At the PET-OMat-S (machine-learned potential) level, trigonal GaInNSb in P3m1 (+1% biaxial strain in the (0001) plane) shows an energy relative to the unstrained structure of 1.788 meV/atom and a ⟨σ∥⟩ (tension positive) of 1.213 GPa.
According to PET-OMat-S (machine-learned potential), trigonal copper cobalt manganese germanide (CuCo₂MnGe₂) in P-3m1 (+6.75% shear strain between [1-100] and [0001]) has an energy relative to the unstrained structure of 5.237 meV/atom and a shear stress σs of 2.039 GPa.
According to rigid-ion Morse (force field), orthorhombic zirconium titanate in Pmma (+1.5% uniaxial strain along [010], other dimensions held) has an energy relative to the unstrained structure of 3.761 meV/atom and an axial stress under uniaxial loading (tensile positive) of 6.030 GPa.
At the CHGNet 0.3.0 (machine-learned potential) level, cubic yttrium titanium copper oxide (YTi₄Cu₃O₁₂) in Im-3 (+1.6% uniaxial strain along [111], other dimensions held) shows an energy relative to the unstrained structure of 2.106 meV/atom and an axial stress under uniaxial loading (tensile positive) of 4.066 GPa.